Q: What does r2SCAN give for Li2HgO2 (Pmm2)?
A: The total magnetic moment per atom is 0.0 Bohr magnetons per atom.

Task: estimate the the RPA on formation and cohesion (on PBE's orbitals) result for CaPdH2 (P4/mmm).
Answer: RPA energy of formation ΔEf -0.50 eV atom⁻¹ and RPA cohesive energy 2.94 eV atom⁻¹

Q: What does r2SCAN+rVV10 give for Eu2SeCl2 (P-3m1)?
A: The density is 5.41 g cm⁻³, the energy relative to competing phases is 55 meV/atom and the cohesive energy Ec is 4.61 eV atom⁻¹.

Q: What does r2SCAN+rVV10 give for BiScSe3 (C2/m)?
A: The bulk elastic modulus is 24 GPa.

Q: What does HSE06 give for SnIrS (P2_1/c)?
A: The computed bandgap energy is 1.1 eV.

Q: What does r2SCAN+U+rVV10 give for RbTiCl3 (C2/c)?
A: The atomic volume is 26 Å^3/atom.

Task: estimate the r2SCAN result for Ca2CrO3 (Immm).
Answer: atomic volume 13 Å^3/atom

Task: estimate the r2SCAN result for BCN (P3m1).
Answer: total magnetic moment per atom 0.0 Bohr magnetons per atom

Task: estimate the PBE result for TaCoGe (Pnma).
Answer: formation energy per atom -0.4 eV atom⁻¹

Q: What does PBEsol+DMFT at 600 K with a fixed double counting give for FeIr (Pm-3m) (double counting: fixed, kelvin: 600)?
A: The relative DMFT spectral weight of the magnetic ions at the poorer gap edge (taken as 0 for no gap or a gap set by a wide band) is 0.0 %.

Task: estimate the HSE06 result for K3Au3BiSb (R3m).
Answer: computed bandgap energy 1.4 eV

Q: What does r2SCAN+rVV10 give for Tl2TiCl6 (Fm-3m)?
A: The density is 4.86 g cm⁻³, the energy relative to competing phases is -81 meV/atom and the cohesive energy Ec is 3.62 eV atom⁻¹.